Calculated properties

- C₂H₆Se₆ (P2₁/c, monoclinic), [010] axis strained uniaxially by -1.5%: vdW-DF3-opt2 effective mass of electrons 1.72 m_e